First-principles data

Formula, Symmetry, Theory, Remark, Energy of formation [eV/atom]
CoPtAs (cobalt platinum arsenide), "F-43m, no. 216", RPA@PBEsol, doubtful: it includes the strain energy of another functional's geometry, -0.06